Computed values

Formula, Space group, Theory, Result
Na2Ta3O6, "P-62m, No. 189", "r²SCAN+rVV10, for the best-conducting or the mean polarisation", photon energy at which the interband ε2 reaches 1 for the best-conducting or the mean polarization 0.69 eV; first plasmon energy Ep (best-conducting or mean polarisation) 1.11 eV
La2ReO5(CN), "Pm, No. 6", r²SCAN+rVV10, net magnetic moment μ 0.00 μB/atom